Calculated properties

When the reaction Hf(MeCp)2Me(OMe) → Hf(MeCp)2(OMe)* + Me* (Hf(MeCp)2Me(OMe) = methoxo(methyl)bis(methylcyclopentadienyl)hafnium) at a full inhibitor layer of 3-hexyne (bound by hexyne → C6H9* + ½ H2; 3.2 per nm²), less one molecule per cell, on bare (0001) face of ruthenium (surface cell area 1.57 nm²) is calculated with r2SCAN+rVV10 (remark: an unconfirmed saddle), the Bader charge on the reacting Ru atom in the transition state is 0.27 e, the Bader charge on the reacting Hf atom in the transition state is 2.24 e and the Bader charge on the reacting C atom in the transition state is -0.32 e.